{"compound": "CdHgZnS3", "space_group": "No. 25", "system": "Au-for-Zn substitution (Au(Zn)) (site 2 of 2), 1 in 4", "method": "r2SCAN-L", "remark": "doubtful: it includes the strain energy of another functional's geometry", "substitutional energy [eV]": 2.6}